DFT results

Task: estimate the DFT (PBE) result for CsCdClI2 (Pmmm) (+1% biaxial strain in the (010) plane, other dimensions held).
Answer: conduction-band effective mass 0.27 m_e

Q: What does GLLB-SC give for ScAuO2 (P63/mmc)?
A: The conduction-band effective mass is 0.66 m_e.

Task: estimate the r2SCAN+rVV10 result for tin monoxide (SnO) (Pmn21) (-1% (010) biaxial strain).
Answer: conduction-band effective mass 0.34 m_e

Task: estimate the DFT (LDA) result for Zr2SrBaO6 (Fm-3m) ((001)-plane biaxial strain: -2.4%, cell clamped out of plane).
Answer: conduction-band effective mass 0.45 m_e

Q: What does DFT (r2SCAN) give for an atomically thin sheet of lead selenide (PbSe)?
A: The conduction-band effective mass is 0.14 m_e.

Task: estimate the DFT (LDA) result for AlGaO3 (Cm) (-3% (010) biaxial strain).
Answer: conduction-band effective mass 0.32 m_e

Q: What does DFT (PBE) give for Al7P4As2Sb (Cm) (remark: doubtful)?
A: The conduction-band effective mass is 0.33 m_e.

Q: What does PBE+D3(BJ) give for Zn2STe (P3m1)?
A: The conduction-band effective mass is 0.13 m_e.

Q: What does DFT (LDA) give for ScInTiSiO7 (P1) (on the lattice of ScInGeSiO7)?
A: The conduction-band effective mass is 0.79 m_e.

Task: estimate the DFT (PBEsol) result for MgCdCl4 (I-4).
Answer: conduction-band effective mass 0.49 m_e

Task: estimate the DFT (PBE) result for CrWO6 (P21) (remark: doubtful).
Answer: conduction-band effective mass 1.14 m_e

Q: What does DFT (r2SCAN) give for Sc2O2Te (I4/mmm)?
A: The conduction-band effective mass is 1.52 m_e.

Task: estimate the DFT (PBEsol) result for SnGeSi2O8 (Pmmm) (+3% biaxial strain in the (001) plane, other dimensions held).
Answer: conduction-band effective mass 0.24 m_e

Task: estimate the DFT (PBE) result for NbTa3O10 (Pm).
Answer: conduction-band effective mass 0.66 m_e

Q: What does DFT (PBE) give for chalcopyrite magnesium silicon phosphide (-1.6% uniaxial deformation along [001])?
A: The conduction-band effective mass is 0.36 m_e.

Q: What does DFT (PBEsol) give for Al2Ga2PAs3 (Cm) (+1% uniaxial deformation along [100])?
A: The conduction-band effective mass is 0.08 m_e.

Task: estimate the DFT (PBEsol) result for TiHfPbSrO6 (I-4) (-2% (100) biaxial strain) (remark: doubtful).
Answer: conduction-band effective mass 0.78 m_e

Task: estimate the DFT (r2SCAN) result for VNbTa2O10 (Pm) (+1% (100) biaxial strain) (remark: doubtful).
Answer: conduction-band effective mass 3.00 m_e

Task: estimate the DFT (r2SCAN) result for Bi3SbSe6 (R3m) (remark: doubtful: the gap is so narrow that the bands may be inverted).
Answer: conduction-band effective mass 0.12 m_e

Task: estimate the PBEsol+D3(BJ) result for AlGa5N6 (R3) (under uniaxial strain of +1% in the [0001] direction, other dimensions fixed).
Answer: conduction-band effective mass 0.19 m_e

Q: What does DFT (PBEsol) give for Al3AsSb2 (P3m1)?
A: The conduction-band effective mass is 0.10 m_e.

Task: estimate the rev-vdW-DF2 result for GeSnBr2I2 (R3m) (-2.4% uniaxial deformation along [1-100]).
Answer: conduction-band effective mass 0.35 m_e

Q: What does DFT (LDA) give for ZrSi2O6 (C222) (at a pressure of 1.5 GPa)?
A: The conduction-band effective mass is 0.57 m_e.

Task: estimate the DFT (PBE) result for Tl9Sb2AsS9 (P3m1) (+3% (11-20) biaxial strain).
Answer: conduction-band effective mass 0.66 m_e